Calculated properties

reactant complex of the gas-phase abstraction Pt(CH3)3Cp + CH3 → Pt(CH2)(CH3)2Cp + CH4, doublet by ωB97X-D3(BJ) -> ΔS with respect to the free reactants at 298 K and 1 bar -96.7 J/(mol K), sum of Hirshfeld atomic charges Σq over the fragment from reactant 1 -0.01 e, summed atomic spin populations Σρ_spin of the reactant 1 fragment 0.02
reaction intermediate of Ga(C₂H₅)₂F + Zn(C₂H₅)₂ → Ga(C₂H₅)₃ + Zn(C₂H₅)F (ligand exchange, gas phase), singlet, with both the old and the new bonds by ωB97X-D3(BJ) -> ΔS with respect to the free reactants at 298 K and 1 bar -195.9 J/(mol K), sum of Hirshfeld atomic charges Σq over the fragment from reactant 1 -0.15 e
reactant complex (RC) for the ligand-exchange reaction SiCl₂(CH₃)₂ + Al(CH₃)₃ → SiCl(CH₃)₃ + Al(CH₃)₂Cl in the gas phase, singlet by ωB97X-D3(BJ) -> ΔS with respect to the free reactants at 298 K and 1 bar -157.7 J/(mol K), sum of Hirshfeld atomic charges Σq over the fragment from reactant 1 0.22 e
reactant complex for gas-phase abstraction from TiI₄ by GeH₃ to give TiI₃ and GeH₃I, doublet by ωB97X-D3(BJ) -> ΔS with respect to the free reactants at 298 K and 1 bar -106.6 J/(mol K), sum of Hirshfeld atomic charges Σq over the fragment from reactant 1 0.04 e, summed atomic spin populations Σρ_spin of the reactant 1 fragment 0.04
intermediate of the gas-phase oxidative addition Ir(C2H4)(acac) + CH4 → IrH(C2H4)(acac)(CH3), singlet, with both the old and the new bonds; acac: acetylacetonate by ωB97X-D3(BJ) -> ΔS with respect to the free reactants at 298 K and 1 bar -136.8 J/(mol K), sum of Hirshfeld atomic charges Σq over the fragment from reactant 1 -0.11 e
the reactant complex of the gas-phase protolysis WHCp2(OH) + H2O → WCp2(OH)2 + H2, singlet by ωB97X-D3(BJ) -> ΔS with respect to the free reactants at 298 K and 1 bar -125.3 J/(mol K), sum of Hirshfeld atomic charges Σq over the fragment from reactant 1 0.11 e
the product complex of the gas-phase ligand exchange Pt(acac)2 + AlI3 → Pt(acac)I + Al(acac)I2, singlet; acac: acetylacetonate by ωB97X-D3(BJ) -> ΔS with respect to the free reactants at 298 K and 1 bar -170.6 J/(mol K), r(Pt–I) for the extra bond linking the two reactants 2.56 Å, MBO(Pt–I) for the additional bond between reactants 1 and 2 0.62, sum of Hirshfeld atomic charges Σq over the fragment from reactant 1 0.05 e
product complex of the gas-phase ligand exchange Rh(C2H4)2(acac) + SiH3N(CH3)2 → Rh(N(CH3)2)(C2H4)2 + SiH3OC(CH3)(CHC(CH3)(O)), singlet; acac: acetylacetonate by ωB97X-D3(BJ) -> ΔS with respect to the free reactants at 298 K and 1 bar -205.9 J/(mol K), r(Rh–Si) for the extra bond linking the two reactants 2.68 Å, MBO(Rh–Si) for the additional bond between reactants 1 and 2 0.24, r(Rh–H) for the extra bond linking the two reactants 1.68 Å, MBO(Rh–H) for the additional bond between reactants 1 and 2 0.48, sum of Hirshfeld atomic charges Σq over the fragment from reactant 1 0.16 e
reactant complex for gas-phase abstraction from Zn(C₂H₅)₂ by CH₃ to give Zn(C₂H₄)(C₂H₅) and CH₄, doublet by ωB97X-D3(BJ) -> ΔS with respect to the free reactants at 298 K and 1 bar -127.2 J/(mol K), r(Zn–C) for the extra bond linking the two reactants 2.56 Å, MBO(Zn–C) for the additional bond between reactants 1 and 2 0.25, sum of Hirshfeld atomic charges Σq over the fragment from reactant 1 -0.07 e, summed atomic spin populations Σρ_spin of the reactant 1 fragment 0.17
reactant complex of the gas-phase silylation Hf(N(CH3)2)4 + SiH2Cl2 → Hf(N(CH3)2)3(SiHCl2) + HN(CH3)2, singlet by ωB97X-D3(BJ) -> ΔS with respect to the free reactants at 298 K and 1 bar -202.5 J/(mol K), r(Hf–Cl) for the extra bond linking the two reactants 2.73 Å, MBO(Hf–Cl) for the additional bond between reactants 1 and 2 0.38, r(N–Si) for the extra bond linking the two reactants 1.95 Å, MBO(N–Si) for the additional bond between reactants 1 and 2 0.66, sum of Hirshfeld atomic charges Σq over the fragment from reactant 1 0.18 e
intermediate of the gas-phase ligand exchange Ni(acac)2 + SiCl4 → Ni(acac)Cl + SiCl3OC(CH3)(CHC(CH3)(O)), triplet, with both the old and the new bonds; acac: acetylacetonate by ωB97X-D3(BJ) (remark: a ground state's spin is unsure) -> ΔS with respect to the free reactants at 298 K and 1 bar -195.9 J/(mol K)
product complex of the gas-phase protolysis Rh(EtCp)(CO)2 + HCl → RhCl(CO)2 + EtCpH, singlet; EtCpH: 1-ethylcyclopentadiene by ωB97X-D3(BJ) -> ΔS with respect to the free reactants at 298 K and 1 bar -138.2 J/(mol K), sum of Hirshfeld atomic charges Σq over the fragment from reactant 1 0.30 e
reaction intermediate of RhCl₃ + Ga(CH₃)₃ → Rh(CH₃)Cl₂ + Ga(CH₃)₂Cl (ligand exchange, gas phase), singlet, with both the old and the new bonds by ωB97X-D3(BJ) (remark: a ground state's spin is unsure) -> ΔS with respect to the free reactants at 298 K and 1 bar -188.4 J/(mol K)
reactant complex of the gas-phase abstraction Ti(N(CH3)2)3Cp + OH → Ti(CH3NCH2)(N(CH3)2)2Cp + H2O, doublet by ωB97X-D3(BJ) -> ΔS with respect to the free reactants at 298 K and 1 bar -161.5 J/(mol K), r(Ti–O) for the extra bond linking the two reactants 1.88 Å, MBO(Ti–O) for the additional bond between reactants 1 and 2 1.10, sum of Hirshfeld atomic charges Σq over the fragment from reactant 1 0.21 e, summed atomic spin populations Σρ_spin of the reactant 1 fragment 1.01
reactant complex of the gas-phase abstraction Ru(Me-amd)2(CO)2 + OH → Ru(CH3NC(CH3)NCH2)(Me-amd)(CO)2 + H2O, doublet; Me-amd: N,N'-dimethylacetamidinate by ωB97X-D3(BJ) -> ΔS with respect to the free reactants at 298 K and 1 bar -129.8 J/(mol K), r(N–O) for the extra bond linking the two reactants 2.28 Å, MBO(N–O) for the additional bond between reactants 1 and 2 0.27, sum of Hirshfeld atomic charges Σq over the fragment from reactant 1 0.16 e, summed atomic spin populations Σρ_spin of the reactant 1 fragment 0.26
reactant complex for gas-phase abstraction from Hf(CH₃O)₄ by CH₃ to give Hf(CH₃O)₃(HCHO) and CH₄, doublet by ωB97X-D3(BJ) -> ΔS with respect to the free reactants at 298 K and 1 bar -112.1 J/(mol K), r(Hf–C) for the extra bond linking the two reactants 3.05 Å, MBO(Hf–C) for the additional bond between reactants 1 and 2 0.18, sum of Hirshfeld atomic charges Σq over the fragment from reactant 1 -0.09 e, summed atomic spin populations Σρ_spin of the reactant 1 fragment 0.11